First-principles data

According to DFT-PBEsol, the V<sub>Al</sub><sup>0</sup> defect in RuRhAlSi [F-43m] (32-site supercell) has an electronic DOS in a window of about ±0.4 eV centered on the Fermi energy of 0.174 states/eV per atom. At the DFT-r2SCAN level, a neutral O vacancy (5-fold site) in KLiMgO2 [C2/m] (30-atom cell, from the pure elements) shows a defect formation energy of 6.84 eV. At the rVV10 level, TiW<sub>2</sub>NbSe<sub>8</sub> [P-6m2] shows an electronic DOS in a window of about ±0.4 eV centered on the Fermi energy of 0.391 states/eV per atom, an isotropic shear modulus μ (Hill approximation) of 25.19 GPa, an E<sub>VRH</sub> of 64.23 GPa, a stiffness matrix element C11 of 145.8 GPa, a stiffness matrix element C12 of 43.88 GPa and a stiffness matrix element C13 of 12.48 GPa. At the DFT-r2SCAN level, the Zr<sub>Pd</sub><sup>0</sup> defect (site 1 of 5) in ZrTi<sub>3</sub>Pd<sub>12</sub> [P4/mmm] (32-site supercell) shows an avg. 1NN radial relaxation around the defect (+ outward, − inward) of 0.040 angstrom and a largest host-atom relaxation distance of 0.078 angstrom. At the DFT-PBEsol level, a neutral Cl vacancy in CsClF2 [R-3m] (32-atom cell) shows a calculated largest eigenvalue gap in the neighborhood of the Fermi level of 3.642 eV and a calculated HOMO-LUMO gap of 0.000 eV. At the DFT-PBEsol level, the Si<sub>Ga</sub> defect (14-fold site) in MgRu<sub>4</sub>FeGa<sub>2</sub> [P4/mmm] (1 of 8 replaced) (remark: not the ground state) shows an electronic DOS in a window of about ±0.4 eV centered on the Fermi energy of 0.807 states/eV per atom, a DOS spin polarization near E<sub>F</sub> of 9.31 %, a total magnetic moment per cell of 9.183 μB and a maximum spin magnetic moment on a single atom of 2.368 μB. At the DFT-HSE06 level, the V<sub>S</sub><sup>0</sup> defect (site 7 of 7) in Pb<sub>3</sub>Bi<sub>2</sub>S<sub>6</sub> [P-1] (44-atom host supercell, chemical potentials taken from the elemental phases) (remark: doubtful: it includes the strain energy of another functional's geometry) shows a defect formation energy of 1.86 eV. According to r2SCAN+SOC, the W<sub>Mo</sub><sup>0</sup> defect (site 2 of 3) in W<sub>7</sub>Mo<sub>5</sub> [Cmmm] (24-atom cell, Mo-rich growth conditions) (remark: doubtful: it includes the strain energy of another functional's geometry) has a defect formation energy of -0.02 eV. At the DFT-PBEsol level, Mg2Si [Fm-3m] shows a median ħω of optical transitions of 2.722 eV. According to DFT-HSE06, the (100) surface plane of Ir<sub>3</sub>Co [I4/mmm] (thickness t = 5.6 Å) (remark: doubtful: it includes the strain energy of another functional's geometry) has a surface energy of 2.97 J/m^2. At the r2SCAN+rVV10 level, the (0001) surface of NbNi3 [R-3m] (19.2 Å film) shows a workfunction of 5.01 eV. According to HISS, the (010) surface plane of HgZn<sub>4</sub>SeTe<sub>4</sub> [Cm] (thickness t = 6.4 Å) has an electron affinity (EA) of 3.35 eV. According to SCAN+rVV10, a neutral Se vacancy (site 1 of 4) in CdZn4Se4Te [Cm] (30-atom cell, from the pure elements) (remark: doubtful: it includes the strain energy of another functional's geometry) has a defect formation energy of 3.32 eV. At the DFT-HSE06 level, a (001)-cut slab of Ti<sub>5</sub>O<sub>2</sub> (ca. 8 Å thick, outermost titanium exchanged for vanadium) shows a calculated E<sub>g</sub> of 0.00 eV. According to DFT-r2SCAN, the (100) surface of VIr8Ni2 [C2/m] (6.5 Å film) has a workfunction of 4.78 eV. At the r2SCAN+SOC level, the (10-11) surface plane of La<sub>4</sub>InGa<sub>2</sub> [R-3m] (thickness t = 13.4 Å) shows an electronic DOS in a window of about ±0.2 eV centered on the Fermi energy of 0.780 states/eV per atom. At the DFT-r2SCAN level, Ti<sub>7</sub>NbN<sub>8</sub> [R-3m] shows an electronic DOS in a window of about ±0.4 eV centered on the Fermi energy of 0.414 states/eV per atom. At the PET-OMAD-S (machine-learned potential) level, Ca<sub>6</sub>HfSe<sub>5</sub>S<sub>3</sub> [Fmm2] shows a volume of 25.2 Å^3/atom. According to DFT-HSE06, a (010)-cut slab of YAlO<sub>3</sub> (film thickness ~11 Å, plane indexed on the ordered lattice, Se replacing the outermost O atoms) has a calculated direct band gap of 1.756 eV. According to WC, the (010) surface plane of RhCo<sub>4</sub>Pt<sub>3</sub> [C2/m] (thickness t = 5.3 Å) has a workfunction of 4.78 eV. At the DFT-r2SCAN level, trigonal PdBaSbO₆ [P312] shows a stiffness matrix element C33 of 109.6 GPa, a stiffness matrix element C44 of 33.09 GPa, a ν (Hill average) of 0.332, a longitudinal sound speed in the polycrystalline material of 5.092 km s⁻¹, an aggregate shear-wave velocity V<sub>S</sub> of 2.554 km s⁻¹ and a Debye temperature Θ<sub>D</sub> from the average sound velocity of 342.0 K. According to vdW-DF2, Au<sub>8</sub>Sn [I4/mmm] has a formation energy from the elements of 0.02 eV atom⁻¹. At the MACE-MPA-0 (machine-learned potential) level, Ru substituting for Ir in Ba2Ir3O9 [I23] (1 in 6) shows an energy of substitution of -0.52 eV. At the DFT-PBEsol level, Cu<sub>4</sub>CdHgSn<sub>2</sub>Te<sub>8</sub> [Amm2] shows an average distance from Hg to its 4 nearest neighbors of 2.819 angstrom.